First-principles data

HSE06+D3(BJ) run on Hg1 P1 Sb1 in Cm finished: calculated band gap = 0.00 eV
DFT (LDA) run on ordered In0.2Ga0.2Al0.6As in Imm2 finished: ΔEf = -0.37 eV atom⁻¹
DFT-PBEsol run on Ca8Cd3Ag in P422 finished: mean density of states in a window of roughly ±0.4 eV centred on EF = 0.866 states/eV per atom, G_Hill = 11.00 GPa, Hill Young's modulus EH = 29.25 GPa, elastic modulus C11 = 40.96 GPa, elastic modulus C12 = 25.46 GPa, elastic modulus C13 = 22.42 GPa
DFT-r2SCAN run on B6 V2 W1 in P6/mmm finished: ρ(300 K) = 20.1 μΩ·cm
DFT-HSE06 run on HfSn2GeO8 in Cmm2 finished: calculated direct gap Eg,dir = 3.679 eV
r2SCAN+SOC run on Ti2Ru3RhAl2 in I-4m2 finished: calculated band gap = 0.00 eV
DFT-PBEsol run on ordered ScAl0.5In1.5Se3 in Cm finished: K0 = 47 GPa
DFT-HSE06 run on Ag5 Ir1 in Cmmm finished: average volume per atom = 16.9 Å3/atom
DFT (LDA) run on half-Heusler LiMgSb finished: calculated direct gap Eg,dir = 1.869 eV
DFT (LDA) run on Cu2HgGeS2Se2 in Fmm2, on the lattice of Cu2HgSnS2Se2 finished: calculated band gap = 0.00 eV
mBEEF run on Co6 Ga4 Mn1 V1 in C2/m (remark: doubtful) finished: mean density of states in a window of roughly ±0.4 eV centred on EF = 0.472 states/eV per atom, spin polarization P close to the Fermi level = 6.17 %, highest spin moment of any atom = 3.403 Bohr magnetons
DFT-HSE06 run on Ge4 Mg1 O9 in C2 finished: CBM effective mass = 0.33 mₑ